| compound | symmetry | method | result | experiment |
|---|---|---|---|---|
| HoTe₂Tl | R-3m | Boltzmann equation in the hybrid HSE06 | proportion of lattice thermal conductivity due to interband phonon tunnelling at room temperature (Boltzmann transport, HSE06) 8.42 %; ratio of maximum to minimum directional lattice thermal conductivity at room temperature from the Boltzmann transport equation with HSE06 1.44; HSE06-BTE phonon thermal conductivity at room temperature, minimised over all directions 0.63 W/m-K; mean relative phonon linewidth at room temperature (BTE, HSE06) 3.68 %; κl,avg (HSE06, T = 300 K) 0.811 W/m-K | - |
| monoclinic NbO₄Y | - | Boltzmann equation in the hybrid HSE06 | proportion of lattice thermal conductivity due to interband phonon tunnelling at room temperature (Boltzmann transport, HSE06) 9.78 %; lattice thermal conductivity anisotropy κ_max/κ_min at room temperature (HSE06) 1.42; lowest principal lattice thermal conductivity κ_lat at room temperature with the HSE06 hybrid functional 3.78 W/m-K; mean relative phonon linewidth at room temperature (HSE06) 2.5 %; direction-averaged lattice thermal conductivity κ_lat at room temperature from the HSE06 phonon BTE 4.79 W/m-K | - |
| calcite-type AlBO3 | R-3c | Boltzmann equation in the hybrid HSE06 | proportion of lattice thermal conductivity due to interband phonon tunnelling at room temperature (Boltzmann transport, HSE06) 1.09 %; ratio of maximum to minimum directional lattice thermal conductivity at room temperature from the Boltzmann transport equation with HSE06 1.06; HSE06-BTE phonon thermal conductivity at room temperature, minimised over all directions 40.64 W/m-K; mean relative phonon linewidth at room temperature (BTE, HSE06) 0.56 %; κl,avg (HSE06, T = 300 K) 42.2 W/m-K | - |
| Al₄O₇Si | Pmn2₁ | Boltzmann equation in the hybrid HSE06 | proportion of lattice thermal conductivity due to interband phonon tunnelling at room temperature (Boltzmann transport, HSE06) 5.87 %; ratio of maximum to minimum directional lattice thermal conductivity at room temperature from the Boltzmann transport equation with HSE06 1.52; lowest principal lattice thermal conductivity κ_lat at room temperature with the HSE06 hybrid functional 6.36 W/m-K; mean relative phonon linewidth at room temperature (BTE, HSE06) 1.22 %; direction-averaged lattice thermal conductivity κ_lat at room temperature from the HSE06 phonon BTE 7.81 W/m-K | - |
| GaInN₂ | Pmc2₁ | Boltzmann equation in the hybrid HSE06 | proportion of lattice thermal conductivity due to interband phonon tunnelling at room temperature (Boltzmann transport, HSE06) 0.09 %; ratio of maximum to minimum directional lattice thermal conductivity at room temperature from the Boltzmann transport equation with HSE06 1.37; HSE06-BTE phonon thermal conductivity at room temperature, minimised over all directions 67.85 W/m-K; mean relative phonon linewidth at room temperature (BTE, HSE06) 0.27 %; κl,avg (HSE06, T = 300 K) 78.6 W/m-K | - |
| Y4N2S3 | C2/m | Boltzmann equation in the hybrid HSE06 | proportion of lattice thermal conductivity due to interband phonon tunnelling at room temperature (Boltzmann transport, HSE06) 1.59 %; ratio of maximum to minimum directional lattice thermal conductivity at room temperature from the Boltzmann transport equation with HSE06 2.08; HSE06-BTE phonon thermal conductivity at room temperature, minimised over all directions 6.44 W/m-K; mean relative phonon linewidth at room temperature (BTE, HSE06) 1.04 %; direction-averaged lattice thermal conductivity κ_lat at room temperature from the HSE06 phonon BTE 8.94 W/m-K; average lattice thermal conductivity at room temperature for a grain size of 20 nm (HSE06) 3.13 W/m-K | - |
| Mg3TeO6 | R-3 | Boltzmann equation in the hybrid HSE06 | proportion of lattice thermal conductivity due to interband phonon tunnelling at room temperature (Boltzmann transport, HSE06) 8.33 %; ratio of maximum to minimum directional lattice thermal conductivity at room temperature from the Boltzmann transport equation with HSE06 1.01; HSE06-BTE phonon thermal conductivity at room temperature, minimised over all directions 7.44 W/m-K; mean relative phonon linewidth at room temperature (BTE, HSE06) 1.79 %; κl,avg (HSE06, T = 300 K) 7.46 W/m-K | - |
| ilmenite-type MgO₃Sn | - | Boltzmann equation in the hybrid HSE06 | proportion of lattice thermal conductivity due to interband phonon tunnelling at room temperature (Boltzmann transport, HSE06) 2.33 %; ratio of maximum to minimum directional lattice thermal conductivity at room temperature from the Boltzmann transport equation with HSE06 1.10; HSE06-BTE phonon thermal conductivity at room temperature, minimised over all directions 11.99 W/m-K; mean relative phonon linewidth at room temperature (BTE, HSE06) 1.35 %; κl,avg (HSE06, T = 300 K) 12.8 W/m-K | MgO3Sn (phase not stated): thermal conductivity = 0.0761 W/(cm K) (317.3 K, bulk density 5.18 g/cm3, water absorption 0.26%) |
| AsInMg₂N₄ | Pmn2₁ | Boltzmann equation in the hybrid HSE06 | proportion of lattice thermal conductivity due to interband phonon tunnelling at room temperature (Boltzmann transport, HSE06) 0.40 %; ratio of maximum to minimum directional lattice thermal conductivity at room temperature from the Boltzmann transport equation with HSE06 1.34; HSE06-BTE phonon thermal conductivity at room temperature, minimised over all directions 32.43 W/m-K; mean relative phonon linewidth at room temperature (BTE, HSE06) 0.54 %; direction-averaged lattice thermal conductivity κ_lat at room temperature from the HSE06 phonon BTE 39.44 W/m-K; average lattice thermal conductivity at room temperature for a grain size of 20 nm (HSE06) 5.51 W/m-K | - |
| Cd₄HgS₅ | R3m | Boltzmann equation in the hybrid HSE06 | proportion of lattice thermal conductivity due to interband phonon tunnelling at room temperature (Boltzmann transport, HSE06) 2.80 %; ratio of maximum to minimum directional lattice thermal conductivity at room temperature from the Boltzmann transport equation with HSE06 2.04; HSE06-BTE phonon thermal conductivity at room temperature, minimised over all directions 2.52 W/m-K; mean relative phonon linewidth at room temperature (HSE06) 1.7 %; direction-averaged lattice thermal conductivity κ_lat at room temperature from the HSE06 phonon BTE 4.26 W/m-K | - |
| Ca₃NaO₆Ru | R-3c | Boltzmann equation in the hybrid HSE06 | proportion of lattice thermal conductivity due to interband phonon tunnelling at room temperature (Boltzmann transport, HSE06) 12.40 %; mean relative phonon linewidth at room temperature (HSE06) 2.3 % | - |
| CrO₆TeY | P-31c | Boltzmann equation in the hybrid HSE06 | proportion of lattice thermal conductivity due to interband phonon tunnelling at room temperature (Boltzmann transport, HSE06) 2.47 %; mean relative phonon linewidth at room temperature (HSE06) 0.8 % | - |